Simulation summary

[PBEsol on r²SCAN+rVV10 geometries] (Dy + F)-doped rutile TiO2 (8-f.u. cell, 1 Ti replaced with Dy, 1 O replaced with F), lowest-energy configuration in the search, zero-stress geometry, symmetry Cm, a ≤ b along the parent rutile axes (remark: this method missed its lab check): high-frequency dielectric constant along a = 6.15, bb component of the electronic dielectric tensor = 6.15, optical-frequency dielectric constant for E ∥ c = 6.95
[DFT (PBEsol)] perovskite BaZrO3, (111) film at -2% biaxial strain, space group P-1, pseudocubic axes a ≤ b ≤ c (remark: the same calculation in PBEsol on the r2SCAN+rVV10 structure missed its lab check): high-frequency dielectric constant along a = 4.94, bb component of the electronic dielectric tensor = 4.97, optical-frequency dielectric constant for E ∥ c = 4.98
[PBEsol on r²SCAN+rVV10 geometries] rutile-type TiO2–SnO2 superlattice with (110) interfaces, 1/3 periodicity in cation planes, stress-free cell, space group Pm, ideal rutile frame with a ≤ b (remark: this method missed its lab check): high-frequency dielectric constant along a = 4.77, bb component of the electronic dielectric tensor = 4.77, optical-frequency dielectric constant for E ∥ c = 5.44
[PBEsol on r²SCAN+rVV10 geometries] perovskite SrTiO3 with 1 Zr for Ti in 4 formula units, (001) film at 0% biaxial strain, space group P1, pseudocubic axes a ≤ b (remark: this method missed its lab check; for one orientation of the dopants): high-frequency dielectric constant along a = 5.58, bb component of the electronic dielectric tensor = 5.59, optical-frequency dielectric constant for E ∥ c = 5.50
[DFT (PBEsol)] perovskite CaTiO3 with 1 substitutional Ca_Ti and 1 V_O in 8 formula units, lowest-energy config. found, stress = 0, SG P1, pseudocubic a ≤ b ≤ c (remark: the same calculation in PBEsol on the r2SCAN+rVV10 structure missed its lab check): high-frequency dielectric constant along a = 5.48, bb component of the electronic dielectric tensor = 5.30, optical-frequency dielectric constant for E ∥ c = 5.40
[DFT (PBEsol)] perovskite phase of KTaO3, (001) epilayer with -1% biaxial strain, sp. gr. P4mm, pseudocubic a ≤ b (remark: the same calculation in PBEsol on the r2SCAN+rVV10 structure missed its lab check): high-frequency dielectric constant along a = 5.40, bb component of the electronic dielectric tensor = 5.40, optical-frequency dielectric constant for E ∥ c = 5.25
[PBEsol on r²SCAN+rVV10 geometries] oxygen-deficient Al-doped rutile TiO2 (2 Ti-site Al and 1 O vacancy in 16 f.u.), most stable configuration found, (110)-oriented film coherently strained on IrO2, Cm symmetry, ideal rutile axes with a ≤ b (remark: this method missed its lab check; the rutile cell can't hold a distortion that may lower it; for one orientation of the dopants): high-frequency dielectric constant along a = 6.36, bb component of the electronic dielectric tensor = 6.36, optical-frequency dielectric constant for E ∥ c = 6.87
[DFT (PBEsol)] scandium- and vanadium-doped TiO2 anatase (1 Sc and 1 V in place of titanium in 16 formula units), stress-free P1 structure, lowest-energy arrangement identified, parent anatase axes, a ≤ b (remark: the same calculation in PBEsol on the r2SCAN+rVV10 structure missed its lab check): high-frequency dielectric constant along a = 6.73, bb component of the electronic dielectric tensor = 6.57, optical-frequency dielectric constant for E ∥ c = 6.22
[DFT (LDA)] In/Ta co-substituted rutile TiO2 (4 In and 4 Ta per 8 f.u., each replacing one Ti), most stable configuration found, fully relaxed, P-421m symmetry, ideal rutile axes, a ≤ b (remark: the same calculation in PBEsol on the r2SCAN+rVV10 structure missed its lab check): high-frequency dielectric constant along a = 5.13, bb component of the electronic dielectric tensor = 5.13, optical-frequency dielectric constant for E ∥ c = 5.50
[PBEsol on r²SCAN+rVV10 geometries] rutile TiO2 with 2 Dy for Ti and 1 O vacancy in 12 formula units, lowest arrangement found, stress-free, space group P1, the ideal rutile cell's axes a ≤ b (remark: this method missed its lab check; the rutile cell is partly reconstructed; the rutile cell can't hold a distortion that may lower it): high-frequency dielectric constant along a = 5.83, bb component of the electronic dielectric tensor = 5.87, optical-frequency dielectric constant for E ∥ c = 6.50
[DFT (LDA)] rutile-type TiO2–SnO2 superlattice with (101) interfaces, 1/1 periodicity in cation planes, stress-free cell of Pc symmetry, with a, b and c following the ideal rutile axes (remark: the same calculation in PBEsol on the r2SCAN+rVV10 structure missed its lab check): high-frequency dielectric constant along a = 5.52, bb component of the electronic dielectric tensor = 5.64, optical-frequency dielectric constant for E ∥ c = 6.31
[DFT (LDA)] La/Al co-doped SrTiO3 perovskite (1 La replacing Sr and 1 Al replacing Ti per 4 f.u.), most stable of the configurations considered, (001) layer under +3% equibiaxial strain, sp. gr. P1, a ≤ b (pseudocubic) (remark: the same calculation in PBEsol on the r2SCAN+rVV10 structure missed its lab check; for one orientation of the dopants): high-frequency dielectric constant along a = 5.52, bb component of the electronic dielectric tensor = 5.56, optical-frequency dielectric constant for E ∥ c = 5.67
[PBEsol on r²SCAN+rVV10 geometries] lead- and fluorine-doped TiO2 anatase (1 Pb in place of titanium and 2 F in place of oxygen in 8 formula units), most stable configuration found, cell and ions fully relaxed, P-42m symmetry, ideal anatase axes (a ≤ b) (remark: this method missed its lab check): high-frequency dielectric constant along a = 5.87, bb component of the electronic dielectric tensor = 5.87, optical-frequency dielectric constant for E ∥ c = 5.82
[DFT (LDA)] oxygen-deficient Al-doped rutile TiO2 (2 Ti-site Al and 1 O vacancy in 8 f.u.), lowest arrangement found, (101) film at 0% biaxial strain, space group Cm, the ideal rutile cell's axes (remark: the same calculation in PBEsol on the r2SCAN+rVV10 structure missed its lab check): high-frequency dielectric constant along a = 5.63, bb component of the electronic dielectric tensor = 5.63, optical-frequency dielectric constant for E ∥ c = 6.55
[DFT (PBEsol)] Ruddlesden-Popper Ca2ZrO4, stress-free, space group Pbca, the ideal Ruddlesden-Popper cell's axes a ≤ b (remark: the same calculation in PBEsol on the r2SCAN+rVV10 structure missed its lab check): high-frequency dielectric constant along a = 4.21, bb component of the electronic dielectric tensor = 4.21, optical-frequency dielectric constant for E ∥ c = 4.10
[DFT (PBEsol)] lanthanum- and fluorine-doped TiO2 anatase (1 La in place of titanium and 1 F in place of oxygen in 16 formula units), most stable configuration found, fully relaxed, Pm symmetry, ideal anatase axes, a ≤ b (remark: the same calculation in PBEsol on the r2SCAN+rVV10 structure missed its lab check): high-frequency dielectric constant along a = 6.42, bb component of the electronic dielectric tensor = 6.20, optical-frequency dielectric constant for E ∥ c = 5.85
[PBEsol on r²SCAN+rVV10 geometries] perovskite phase of LaLuO3, (001) epilayer with +3% biaxial strain, sp. gr. P21/m, pseudocubic a ≤ b (remark: this method missed its lab check): high-frequency dielectric constant along a = 4.70, bb component of the electronic dielectric tensor = 4.50, optical-frequency dielectric constant for E ∥ c = 4.65
[DFT (LDA)] perovskite SrTiO3 with 2 substitutional In_Ti and 1 V_O in 8 formula units, lowest-energy config. found, stress = 0, SG P1, pseudocubic a ≤ b ≤ c (remark: the same calculation in PBEsol on the r2SCAN+rVV10 structure missed its lab check): high-frequency dielectric constant along a = 5.47, bb component of the electronic dielectric tensor = 5.28, optical-frequency dielectric constant for E ∥ c = 5.37
[PBEsol on r²SCAN+rVV10 geometries] rutile-type TiO2–ZrO2 superlattice with (001) interfaces, 7 and 1 cation planes in turn, stress-free, space group Pmna, the ideal rutile cell's axes a ≤ b (remark: this method missed its lab check): high-frequency dielectric constant along a = 6.83, bb component of the electronic dielectric tensor = 6.83, optical-frequency dielectric constant for E ∥ c = 8.09
[PBEsol on r²SCAN+rVV10 geometries] (Ca + F)-doped rutile TiO2 (16-f.u. cell, 1 Ti replaced with Ca, 2 O replaced with F), space group P1, lowest-energy configuration sampled, fully relaxed at zero pressure, a ≤ b in the parent rutile frame (remark: this method missed its lab check; the rutile cell can't hold a distortion that may lower it): high-frequency dielectric constant along a = 6.57, bb component of the electronic dielectric tensor = 6.53, optical-frequency dielectric constant for E ∥ c = 7.66
[DFT (PBEsol)] rutile-type TiO2–SiO2 superlattice with (110) interfaces, 2 and 1 cation planes in turn, stress-free, space group Cmmm, the ideal rutile cell's axes a ≤ b (remark: the same calculation in PBEsol on the r2SCAN+rVV10 structure missed its lab check; functionals give different space groups): high-frequency dielectric constant along a = 5.99, bb component of the electronic dielectric tensor = 5.99, optical-frequency dielectric constant for E ∥ c = 7.32
[DFT (PBEsol)] anatase TiO2, (101) film at -1% biaxial strain, space group C2/m, the ideal anatase cell's axes (remark: the same calculation in PBEsol on the r2SCAN+rVV10 structure missed its lab check): high-frequency dielectric constant along a = 6.75, bb component of the electronic dielectric tensor = 6.95, optical-frequency dielectric constant for E ∥ c = 6.24
[DFT (PBEsol)] Ga/Ta co-substituted rutile TiO2 (4 Ga and 4 Ta per 8 f.u., each replacing one Ti), most stable configuration found, fully relaxed, P-421m symmetry, ideal rutile axes, a ≤ b (remark: the same calculation in PBEsol on the r2SCAN+rVV10 structure missed its lab check): high-frequency dielectric constant along a = 5.11, bb component of the electronic dielectric tensor = 5.11, optical-frequency dielectric constant for E ∥ c = 5.46
[DFT (PBEsol)] aluminum- and chlorine-doped TiO2 anatase (2 Al in place of titanium and 2 Cl in place of oxygen in 8 formula units), most stable configuration found, cell and ions fully relaxed, P-1 symmetry, ideal anatase axes (a ≤ b) (remark: the same calculation in PBEsol on the r2SCAN+rVV10 structure missed its lab check): high-frequency dielectric constant along a = 4.94, bb component of the electronic dielectric tensor = 4.79, optical-frequency dielectric constant for E ∥ c = 3.83